DFT results

formula, symmetry, functional, remark, result
TiHf2NbC4, "R3m, rhombohedral", r2SCAN+SOC, doubtful: it includes the strain energy of another functional's geometry, energy of formation -1.00 eV per atom
BaSeS, "Cmcm, orthorhombic", HSEsol, -, calculated smallest direct gap 1.976 eV